Within DFT-PBEsol, Sr2AuAs [Fm-3m] is found to have a frequency of the lowest Γ-point optical mode (negative values denote imaginary frequencies) of 64.06 cm^-1.